At the PET-OMAD-S (machine-learned potential) level, ordered Sn0.25Si0.75C [P3m1] (-3% biaxial strain in the (0001) plane) shows a volume of 11.1 Å³ per atom.
At the AM05 level, O2Zr [P42/nmc] (-1.5% biaxial strain in the (001) plane) shows a computed smallest direct gap of 4.150 eV. In the lab, O2Zr (tetragonal, P42/nmc) shows a smallest direct gap of 5.87 eV (film, nanostructure, 5 nm layers in Al2O3 nanolaminate, Al2O3 absorption subtracted, optical transmission and reflection).